Calculations on CaCd3O4 (Pm-3m) with r2SCAN yield a mixing enthalpy with respect to Fm-3m CaO and Fm-3m CdO of -10.93 meV per atom.